Calculated properties

rhombohedral CoSi(BO3)2 in No. 148 by HSE06 hybrid DFT -> high-frequency relative permittivity 3.28, n 1.81, refractive index anisotropy (Δn) 0.083, sub-bandgap reflectance 0.083, electronic dipole polarizability 8.48 Å³ per formula unit
orthorhombic Cs2LiVO4 in No. 36 by r2SCAN meta-GGA -> high-frequency relative permittivity 2.95, vibrational part of the static dielectric constant 4.89, n 1.72, refractive index anisotropy (Δn) 0.018, sub-bandgap reflectance 0.070, electronic dipole polarizability 14.2 Å³ per formula unit